Calculated properties

When monoclinic Ag2Zn8Al (C2/m) is calculated with r2SCAN, the lightness (L*) is 93, the CIELAB a* is 1, the b* value is 4 and the C* value in CIELAB color space is 4.

We ran r2SCAN on tetragonal Nb2WRh (P4/mmm) and found that its lightness (L*) is 85, its CIELAB a* is 1, its b* value is 4 and its C* value in CIELAB color space is 4.

When monoclinic Rh2IrZn (Cm) is calculated with r2SCAN, the lightness (L*) is 87, the CIELAB a* is 1, the b* value is 2 and the C* value in CIELAB color space is 3.

When MgGaAl3 (P21/m) is calculated with r2SCAN, the lightness (L*) is 93, the CIELAB a* is 0.00, the b* value is -1 and the C* value in CIELAB color space is 1.